First-principles data

At the r²SCAN+rVV10 level, the (001) surface of Sc2Ti5Ge2N10 (space group P2/m) shows a work function of 5.28 eV.
At the r2SCAN meta-GGA level, SrTiPd₂Sb₂ (space group #122) shows a volume of 23.0 Å³/atom.